First-principles data

crystal & space group & system & method & remark & result \\
\hline
gas-phase dissociative electron attachment e⁻ + GeMe2(vinyl) → GeMe2 + C2H3⁻ & - & - & r²SCAN-D4//ωB97X-D3(BJ) & not checked against measurements; a structure keeps a stray imaginary mode & thermochemical onset at 0 K 2.02 eV \\
monoclinic HfO$_2$ & P2$_1$/c & Co interstitial defect ($\mathrm{Co_{i}}$), charge 0, spin 1/2, about C1 symmetry, nucleus: Co with 4 O at 1.92 to 2.16 Å and 5 Hf at 2.60 to 2.75 Å, part of the defect and with the most spin & HSE06 & transition-metal guests' couplings missed their lab check; the orbital term is left out, and may be large & smallest-magnitude principal value of the ⁵⁹Co hyperfine tensor -330 MHz; intermediate-magnitude principal value of the ⁵⁹Co hyperfine tensor -472 MHz; ⁵⁹Co A-tensor principal component (largest in magnitude) -608 MHz; core spin-polarization correction to the ⁵⁹Co isotropic hyperfine parameter a$_{iso}$ -381 MHz \\
indium gallium oxide (amorphous, 1 In per 1 Ga) & - & O atom (bonded to 1 In and 2 Ga at 1.84 to 2.43 Å), defect-free, quenched sample 4 & HSE06 on r²SCAN geometries & such values missed their lab check; a learned potential made the glass & ¹⁷O quadrupole coupling constant (C_Q) 5.39 MHz \\
MeCpH adsorbed on Rh(111) & - & MeCpH: 1-methylcyclopentadiene & r²SCAN+rVV10//rev-vdW-DF2 & the same calculation in rev-vdW-DF2 missed its lab check on binding energies; the slab's lower magnetic state isn't used & harmonic Gibbs free energy of adsorption at 10 Pa and 200 °C -1.37 eV; harmonic Gibbs free energy of adsorption at 10 Pa and 300 °C -1.08 eV; harmonic Gibbs free energy of adsorption at 10 Pa and 400 °C -0.79 eV \\
amorphous mixed oxide of indium, gallium and zinc in the atomic proportions 5:1:3 & - & O atom (neighbours Zn at 1.91 Å (which has 4 O), Zn at 2.00 Å (4 O), Zn at 2.03 Å (5 O), In at 2.12 Å (5 O)), defect-free, quenched sample 1 & r²SCAN ΔSCF & not checked against measurements; a learned potential made the glass & core-electron binding energy shift ΔCEBE of O 1s from the O mean in the defect-free film 0.14 eV \\
InGaZnO4 & P2/m & interstitial H next to interstitial O, Ga and Zn ordered in rows, charge 0, spin 1/2, about C1 symmetry, nucleus: In with 6 O at 2.16 to 2.24 Å, 5.07 Å from the atom with the most spin & PBEsol on HSE06 geometries & this charge is never the stable one; the isotropic part lacks core polarization & A$_{iso}$(¹¹⁵In) -6.42 MHz; anisotropic ¹¹⁵In hyperfine interaction constant b (A∥ = a + 2b) -0.15 MHz \\
the reaction CCCHCHCHCHCHO* + O* → CCCHCHCHCHCO* + OH* on Cu(111) & - & - & optB88-vdW//rev-vdW-DF2 & the same calculation in rev-vdW-DF2 missed its lab check & ΔE‡ from the separately adsorbed reactants 1.25 eV \\
amorphous SiO$_2$ film surface with an areal OH density of 4.1/nm² & - & tricarbonyl(trimethylenemethane)ruthenium adsorbed on a full inhibitor layer of 1,3-dimethylimidazol-2-ylidene (bound by IMe + H* → C5H9N2*; 0.7 per nm²), 1.45 nm² cell, gas at 10 Pa & transition-state theory on optB88-vdW//r²SCAN+rVV10 & not checked against measurements; one patch of a glass that a learned potential made; the slab has a lower form; with estimated vibrations & log10(equilibrium coverage) of the molecularly adsorbed species at 250 °C, as a fraction of sites and with reactions neglected -5.8 \\
an isolated pair of neutral Li and Na atoms & - & lowest electronic state found, spin-unrestricted & scalar-relativistic r²SCAN & - & mean-square total spin ⟨S²⟩ at a distance of 2 Å 0.00; mean-square total spin ⟨S²⟩ at a distance of 2.2 Å 0.00; mean-square total spin ⟨S²⟩ at a distance of 2.4 Å 0.00 \\
a free-standing (0001) film of 2 cation layers cut from wurtzite (P63mc) GaN & - & 2×2 cell, with 3 × (OH⁻ added on the positive face and H⁺ added on the negative face) per 35 Å² cell & PBEsol on r²SCAN+rVV10 geometries & not checked against measurements; sensitive to the arrangement of H & E$_{vac}$ at the face with positive polarisation charge referenced to E$_{vac}$ at the face with negative polarisation charge 2.29 eV \\
gas-phase dissociative electron attachment e⁻ + C6H5I → Ph + I⁻ & - & parent molecule: iodobenzene & B2GP-PLYP-D3(BJ)//ωB97X-D3(BJ) & not checked against measurements & thermochemical onset at 0 K -0.01 eV \\
reaction cyclo[C(CH3)N(CH3)SiN(CH3)]* → SiN(C(CH3)(NCH3))(CH3)* on Ru(10-11) & - & - & harmonic transition-state theory on r²SCAN+rVV10//rev-vdW-DF2 & the same calculation in rev-vdW-DF2 missed its lab check on barriers & decadic logarithm of the forward rate coefficient in s⁻¹ at 200 °C 11.3; decadic logarithm of the forward rate coefficient in s⁻¹ at 300 °C 11.6; decadic logarithm of the forward rate coefficient in s⁻¹ at 400 °C 11.8; common logarithm of the rate constant of the back reaction in s⁻¹ at 300 °C 4.8 \\
cluster of 2 Cu atoms on adsorbate-free Si(100) in the p(2×2) buckled-dimer reconstruction & - & lowest flat-lying form & r²SCAN+rVV10 & may include a change of the surface itself & shortest Cu-Cu internuclear distance in the cluster 2.45 Å; minimum distance to surface Si atoms 2.28 Å; net atomic charge summed over the cluster, Bader method 0.06 e; net Hirshfeld spin moment of the cluster 0.0 Bohr magnetons; E$_{adh}$, frozen free-cluster reference (positive = bound) 5.04 eV \\
amorphous In-Ga-Zn oxide (In:Ga:Zn = 4:1:1) & - & O atom (bonded to 3 In; to 4 In without the defect; 2.37 Å from the defect) at an O vacancy holding two H (charge +2; as one H on metal and a hydroxyl; the missing O was bonded to 4 In; nearest metals In at 2.1 Å, In at 2.2 Å, In at 2.3 Å, In at 2.7 Å and In at 3.6 Å) & HSE06 on r²SCAN geometries & such values missed their lab check; a learned potential made the glass; includes a lasting rearrangement of the glass & ¹⁷O quadrupole coupling constant (C_Q) 3.00 MHz \\
pair of neutral Rh and Te atoms in vacuum & - & lowest electronic state found, classical scattering by the repulsive part of the potential, by centre-of-mass energy & scalar-relativistic CCSD(T) & not checked against measurements & momentum-transfer cross section at 100 eV 5.33 Å² \\
amorphous Al2O3 on monolayer WSe2 & - & O atom (bonded to 4 Al at 1.83 to 2.06 Å; 3.1 Å into the amorphous Al2O3 from the interface) in a stack & HSE06 on HSE06+D3(BJ) geometries & one small model of the interface & ground-state intrinsic atomic orbital charge q$_{IAO}$ of O -0.88 e \\
fcc Ca & Fm-3m & r2SCAN structure & r²SCAN + Boltzmann transport with a constant mean free path & this method missed its lab check; the bands' parts of the mean Hall coefficient nearly cancel, so unequal scattering could change even its sign & low-field ordinary Hall constant at 295 K (positive if hole-like) -0.293 ×10⁻¹⁰ m³/C \\
a single Cu adatom on Co(0001) with Mo in a quarter of its top layer & - & - & r²SCAN+rVV10 & not checked against measurements; the added element's arrangement is assumed & minimum activation energy for surface diffusion by hopping 0.352 eV \\
Ge & - & monovacancy ($\mathrm{v_{Ge}}$), at the measured lattice, charge -3, spin 1/2, about C1 symmetry, nucleus: Ge with 4 Ge at 2.45 to 2.48 Å, 7.53 Å from the atom with the most spin & HSE06 & probably depends on the cell's size; sensitive to the k-mesh; the isotropic part lacks core polarization & ⁷³Ge principal hyperfine coupling constant of smallest magnitude -6.28 MHz; intermediate-magnitude principal value of the ⁷³Ge hyperfine tensor -6.54 MHz; germanium-73 hyperfine interaction along the principal axis of strongest coupling -12.2 MHz \\
Ni adatom on free-standing monolayer GaS & - & - & r²SCAN+rVV10 & - & equilibrium charge state at midgap 0.00 e \\
electron-induced heterolytic cleavage CHClI → CHCl⁺ + I⁻ in the gas phase & - & - & r²SCAN-D4//ωB97X-D3(BJ) & not checked against measurements & thermochemical onset at 0 K 8.60 eV \\
aqueous cleavage of the Al-O bond of Al(OH)2(H2O)-OSi(OH)3 (a cluster model of a silicate of Al) by oxalic acid & - & 3 further explicit waters, etchant at 1 mol/L, a path on which the metal first binds the new group & ωB97M-V/SMD//B3LYP-D4 & this method missed its lab check; includes the metal's uptake of water; the metal may hold too few waters; forms with a further bridge, which can be much lower, were left out & electronic energy of the third intermediate relative to the separated reactants (with the bond whole and a new group other than water on the metal) -135.7 kJ/mol; electronic energy of the fourth transition state (Al–O bond breaking) with respect to the isolated reactants -115.7 kJ mol⁻¹; relative electronic energy of the product complex (separated reactants set to zero) -130.0 kJ mol⁻¹ \\
wurtzite ZnO co-doped with Li (16.7% of cation sites) and B (16.7% of cation sites) & - & stress-free, one quasi-random Zn32Li8B8O48 cell & r²SCAN & not checked against measurements & a-axis lattice constant 3.144 Å; cell length c 5.025 Å \\
ligand-exchange pathway from RhF$_6$ + Al(CH$_3$)$_3$ to Rh(CH$_3$)F$_5$ + Al(CH$_3$)$_2$F in the gas phase & - & - & transition-state theory with Eckart tunneling on r²SCAN-D4//ωB97X-D3(BJ) & not checked against measurements; in ωB97M-V at 300 °C it's limited by collisions, so only an upper bound; one step's saddle wasn't found in DFT; overstated, as the saddle lies below the reactants; the pair may be trapped as a complex & log₁₀ of the rate coefficient in cm³ molecule⁻¹ s⁻¹ at 100 °C in the high-pressure limit -9.5; log₁₀ of the rate coefficient in cm³ molecule⁻¹ s⁻¹ at 200 °C in the high-pressure limit -9.5; log₁₀ of the rate coefficient in cm³ molecule⁻¹ s⁻¹ at 300 °C in the high-pressure limit -9.4; log₁₀ of the rate coefficient in cm³ molecule⁻¹ s⁻¹ at 400 °C in the high-pressure limit -9.4 \\
borophosphosilicate glass (BPSG) with 3 B and 2 P atoms per 14 Si atoms (Si$_{28}$B$_6$P$_4$O$_{75}$ cell) & - & reaction B-O + NH3 → B-NH2 + H-O of one molecule with one B-O bond, at one 1.37 Å bond picked for a low transition state, with the attacked B bonded to 3 O, and the leaving O to 1 B and 1 Si at an angle of 144° to the bond, at the transition state & r²SCAN+rVV10 & the glass is a bond-switching model; other bonds change too; the highest of 3 saddles & net atomic charge on the attacked B (Bader) 2.38 e; partial charge (Bader) on the leaving O -1.59 e; Bader charge of the nitrogen from the molecule -1.46 e; atoms-in-molecules (AIM) net charge of the transferred hydrogen 0.52 e \\
diffusion of the Si vacancy along the coincidence interface of tetragonal WSi2(110) with N-terminated TiN(111) & - & matched at 4:9 surface cells, rotated by 0.2°, TiN strained by 1.2% and 0.4% & r²SCAN & this method missed its lab check; an idealized interface & migration activation energy E$_a$,m parallel to [-111] 1.21 eV; E$_a$ for in-plane migration perpendicular to [-111] 1.21 eV; minimum migration barrier over directions, relative to the bulk value 0.53 eV; migration barrier in the easiest direction minus the bulk's, plus the segregation energy -0.74 eV \\
β-Ga2O3 & C2/m & interstitial H, charge +1, no free-carrier scattering, 1e20 defects/cm³ & PBEsol (partly with r²SCAN force constants) + T-matrix and Boltzmann transport & the same calculation in r2SCAN missed its lab check on dopants that give free carriers; the defect's scattering is probably a little low; the longest shear waves are probably too slow; rough, as an atom is too loosely held to be harmonic & average phonon-defect scattering rate at 1 THz due to force-constant changes only 0.15 ns⁻¹ \\
Re_Ta substitutional defect in amorphous Ta$_{36}$Si$_{14}$N$_{50}$ & - & mean over sites & PBEsol on r²SCAN geometries & not checked against measurements; a learned potential made the glass; only 1 site gave a value; sites were chosen for an easy hop of the host's atom & binding energy to a neighboring Ta vacancy (positive = attractive) -1.02 eV \\
gaseous NEt3⁺ & - & doublet, cation of: triethylamine & ωB97X-D3(BJ) & - & minimum C-H bond length 1.098 Å; longest C–H bond length 1.104 Å; carbon–carbon bond length 1.534 Å; internuclear distance of the C–N bond 1.453 Å \\
indium interstitial in amorphous SiBCN with 8% hydrogen & - & Fermi level at mid-gap & HSE06 on r²SCAN geometries & not checked against measurements; the glass is a bond-switching model; the guest binds to a flaw of the glass in some cells & most stable charge state 1 e \\
CH$_3$CCHCCH$_2$/RhAl(110) with mixed Al/Rh termination & - & - & rev-vdW-DF2 & - & shortest C–Rh bond length between adsorbate and surface 2.22 Å; shortest C–Al bond length between adsorbate and surface 1.98 Å; shortest H–Rh bond length between adsorbate and surface 2.01 Å; maximum C–C bond distance in the adsorbate 1.51 Å \\
D019 MoIr$_3$ & - & averaged over orientations, single crystal with fully diffuse surfaces & r²SCAN+SOC + a Boltzmann size-effect model & not checked against measurements; its bulk resistivity comes from a calculation that missed its lab check & electrical resistivity at T = 295 K for a square cross-section interconnect line with 5 nm width 37.3 μΩ·cm; electrical resistivity at T = 295 K for a square cross-section interconnect line with 10 nm width 27.0 μΩ·cm; electrical resistivity at T = 295 K for a square cross-section interconnect line with 20 nm width 22.0 μΩ·cm; electrical resistivity at T = 295 K for a square cross-section interconnect line with 50 nm width 19.1 μΩ·cm \\